GeSnSe₄, 2D form; DFT-PBEsol; IP: 5.73 eV